DFT results

At the r2SCAN level, orthorhombic Ca₄AgAu₃ [Pmm2] shows an elastic constant (C11) of 57.1 GPa, an elastic constant (C12) of 38.6 GPa, an elastic constant (C13) of 37.3 GPa, an elastic constant (C22) of 76.6 GPa, an elastic constant (C23) of 44.7 GPa and an elastic constant (C33) of 74.0 GPa. At the r2SCAN level, La5Ir2Ag [I4/mcm] shows an elastic constant (C11) of 64.5 GPa, an elastic constant (C12) of 51.7 GPa, an elastic constant (C13) of 33.4 GPa, an elastic constant (C33) of 50.7 GPa, an elastic constant (C44) of -0.1 GPa and an elastic constant (C66) of 17.2 GPa. At the r2SCAN level, tetragonal SrCu₆Sb₂ [P4/mmm] shows a bulk modulus of 68 GPa. At the r2SCAN level, monoclinic Mg₂Rh₃Al₉ [C2/c] shows a volume of 16.0 Å³ per atom. At the r2SCAN level, Y5As2O10Cl [C2/m] shows a calculated least direct gap of 3.77 eV. According to r2SCAN, tetragonal Nb₈Ru [I4/mmm] has a reflectance (450 nm) of 60 %, a reflectance (550 nm) of 64 %, a reflectance (633 nm) of 64 % and a reflectance (650 nm) of 64 %. At the r2SCAN+rVV10 level, monoclinic RbAgYCl₅ [C2/c] shows a mean Bader charge (Rb) of 0.88 e, a mean Bader charge (Ag) of 0.60 e, a mean Bader charge (Y) of 2.18 e and a mean Bader charge (Cl) of -0.73 e. According to r2SCAN+U, TiPO4 [Pnma] has a nearest neighbours (P–O) of 1.52 Å and a nearest neighbours (Ti–O) of 1.93 Å.